At the r²SCAN+rVV10 level, Nb2Mo (No. 139) shows a r2SCAN+rVV10 work of adhesion to MgO(001) of 0.87 J/m^2. According to r²SCAN+rVV10, ScZr2In (No. 123) (partner: MgO(001)) has a r2SCAN+rVV10 work of adhesion to MgO(001) of 2.19 J/m^2. At the r²SCAN+rVV10 level, TaMo (Cmmm) shows a r2SCAN+rVV10 work of adhesion to MgO(001) of 1.71 J/m^2. According to r²SCAN+rVV10, YCoSi2 (No. 63) has a r2SCAN+rVV10 work of adhesion to MgO(001) of 0.73 J/m^2.